## t-lanthanum orthovanadate, Pt_V, 12.5% Pt
HSE06 results
lattice constant a: 7.466 Å
lattice constant c: 6.578 Å
mean distance from the doped site to its 4 nearest neighbours: 1.859 Å
change in volume per atom: 1.059 %

## Nb5Si3 (Fmmm), Zn substituting for Nb (site 3 of 3), 1 in 20
HSE06 results
remark: doubtful: it includes the strain energy of another functional's geometry
substitution energy: 2.3 eV

## lanthanum zinc vanadium oxide La₂ZnVO₆ (R3̄)
M05-2X results
remark: doubtful
calculated widest gap near the Fermi level: 7.470 eV

## Zr3AlC2 MAX phase (P63/mmc), Sc substituting for Zr (3-fold site), 16.7% Sc
HSE06 results
density of states within about 0.4 eV of the Fermi level: 0.273 states/eV per atom

## B₅N₄P (I4̄)
PBEsol results
remark: without LO-TO splitting
top optical phonon: 1053 cm⁻¹

## BaY₃Ru intermetallic (P6₃/mmc)
r2SCAN results
volume: 34 Å³ per atom

## Rh3Ni7 (C2/m), (110) surface, 13.8 Å film
PBEsol results
net moment: 0.7 μB per atom

## Ag3AsSe4 (P-43m), Si substituting for As, 1 in 4
MACE-MPA-0 (machine-learned potential) results
substitution energy: -1.2 eV